DFT results

α-cristobalite SiO2(101) surface with 4.9 single silanol groups per nm², band of the O-H stretch of weakly hydrogen-bonded OH bonded to Si (the lower in wavenumber of 2 such; one mode per cell) at the reacting site after the step O-SiMe3* + MoO2Cl2 → O-MoO2Cl* + SiMe3Cl (earlier: SiMe3(NMe2) binds at O-H and loses NMe2 as HNMe2), 1.6 nm² per periodic cell by rev-vdW-DF2 (remark: such values missed their lab check in r2SCAN+rVV10; the product may have lower forms) -> harmonic wavenumber 3613 cm-1
HfO2 in Pca21, Sr–N defect pair (Sr_Hf–N_O), charge +2, at a 3-fold site of O, C1 symmetry, local vibrational mode: the 2nd highest of 2, an asymmetric O-N-O stretch by RPBE at r2SCAN's lattice (remark: its lab check passed, but had no case like this) -> harmonic wavenumber 928 cm-1
bare Mo(110), band of the bend of CH bonded to two C and Mo (mixed with the bend of CH bonded to two C and two Mo; the 3rd highest in wavenumber of 6 such; 2 modes per cell) at the reacting site after the step aniline → NHPh* + H* (aniline dissociates at a bond to H), 1.1 nm² cell by rev-vdW-DF2 (remark: such values missed their lab check in r2SCAN+rVV10; the product may have lower forms) -> harmonic wavenumber (intensity-weighted mean) 1060 cm-1